* tetragonal CdZn3Se4 (P-4m2, No. 115), P on the Se site (P_Se) (next to 4 Zn), substitution level 1/16: LDA (remark: doubtful: it includes the strain energy of another functional's geometry) energy of substitution 1.68 eV
* tetragonal Ti2PdSi2 (P4/mbm, No. 127): r2SCAN compression modulus 167 GPa